First-principles data

* adsorbed AlCl3 on α-quartz SiO2(0001) carrying 9.7 F per square nanometre, coverage 0.70 per nm², intact: rev-vdW-DF2//r2SCAN+rVV10 (remark: not checked against measurements; counts from the monomer, though the vapour can be largely dimers) adsorption energy (negative if bound) -0.51 eV